According to HSE, the TiRh (010) surface (space group Cmcm) (9.3 Å thin film) has an electron work function of 4.2 eV.